cesium calcium iodide (Cs$_2$CaI$_4$) (space group I4/mmm), (100)-oriented surface, 9.1 Å film / hybrid DFT (HSE06) / electron affinity: 1.58 eV
potassium gold selenide (KAuSe) (space group Cmcm), (010)-oriented surface, 16.3 Å film / DFT (r2SCAN) / electron affinity: 2.32 eV
bismuth indium gallium sulfide (BiIn$_2$GaS$_6$) (space group P2$_1$/m), (010)-oriented surface, 3.8 Å film / hybrid DFT (HSE06) / electron affinity: 3.73 eV
HPN$_2$(100) surface (space group P2$_1$2$_1$2$_1$), 9.3 Å film / DFT (PBEsol) / electron affinity: 3.61 eV
VTeSe$_4$, sheet / DFT (PBEsol) / electron affinity: 4.81 eV
matlockite-type BaFCl (space group P4/nmm), (100) surface, 4.4 Å film / DFT (PBEsol) / electron affinity: 1.63 eV
CdI$_2$ (cadmium iodide), sheet / DFT (r2SCAN) / electron affinity: 3.75 eV
TlInF3 (space group C2/m), (110) surface, 4.2 Å film / HSEsol / electron affinity: 2.85 eV
PdF$_4$ (palladium tetrafluoride) (space group Fdd2), (100)-oriented surface, 11.5 Å film / DFT (PBEsol) / electron affinity: 8.65 eV
K2Mg2Si2O7 (space group P-31m), (10-10) surface, 8.8 Å film / DFT (r2SCAN) / electron affinity: 0.48 eV
PuOF (plutonium oxyfluoride) (space group P4/nmm), (100)-oriented surface, 3.9 Å film / DFT (PBEsol) / electron affinity: 2.67 eV
lead tin selenide (Pb$_4$SnSe$_5$) (space group C2/m), (100)-oriented surface, 12.4 Å film / DFT (r2SCAN) / electron affinity: 3.69 eV
Ag2HgGeSe2Te2 (space group Fmm2), (110) surface, 15.3 Å film / DFT (r2SCAN) / electron affinity: 4.42 eV
CoPTe(010) surface (space group P2$_1$/c), 11.5 Å film / mBEEF / electron affinity: 4.94 eV
barium strontium silicide (BaSrSi) (space group Pnma), (100)-oriented surface, 16.8 Å film / DFT (r2SCAN) / electron affinity: 1.46 eV
In3PAs2 (space group Imm2), (100) surface, 6.4 Å film / hybrid DFT (HSE06) / electron affinity: 4.28 eV
RbGeF2Cl (space group P21/m), (010) surface, 18.0 Å film / SG4 / electron affinity: 2.20 eV
CsPSSe$_2$(110) surface (space group Immm), 17.0 Å film / HISS / electron affinity: 2.91 eV
scheelite-type calcium molybdate(101) surface, 4.7 Å film / AM05 / electron affinity: 2.41 eV
CsAgTeS3 (space group P21/c), (001) surface, 12.2 Å film / HISS+SOC / electron affinity: 4.45 eV
Sb4STe5 (space group Cm), sheet, 3 layers / HLE17 (remark: doubtful) / electron affinity: 5.17 eV
SiSn (space group I213), (001) surface, 7.1 Å film, hydrogen-capped / hybrid DFT (HSE06) / electron affinity: 3.78 eV
RbK2SnSb3 (space group Cm), (010) surface, 8.6 Å film / HISS+SOC / electron affinity: 3.30 eV
wolframite-type ferric vanadate(001) surface, 4.8 Å film / PBEsol+U (remark: not the ground state) / electron affinity: 5.70 eV
Zr$_2$N$_2$O(010) surface (space group C2/m), 6.4 Å film / r²SCAN+D3(BJ)-ATM / electron affinity: 2.94 eV
double perovskite Sr$_2$CeIrO$_6$(010) surface, 5.8 Å film / HISS (remark: doubtful: this k-mesh is coarse for a metal) / electron affinity: 2.87 eV
Ba$_2$CdAsBi(110) surface (space group Cmc2$_1$), 4.6 Å film / hybrid DFT (HSE06) / electron affinity: 1.88 eV
AgSbS(100) surface (space group Pnma), 6.2 Å film / DFT (PBEsol) / electron affinity: 4.41 eV
YAlCO(11$\bar{2}$0) surface (space group R$\bar{3}$m), 3.4 Å film / hybrid DFT (HSE06) / electron affinity: 1.90 eV
rubidium palladium hydride (Rb$_2$PdH$_4$) (space group P4$_2$/mnm), (100)-oriented surface, 11.6 Å film / BEEF-vdW / electron affinity: 1.89 eV
ordered Mg$_{0.5}$Hg$_{0.5}$I(11$\bar{2}$0) surface (space group R$\bar{3}$m), 12.3 Å film / DFT (LDA) / electron affinity: 3.74 eV
Tl2HgSnTe4 (100) surface (space group No. 121), 16.8 Å thick film / WC / electron affinity: 4.60 eV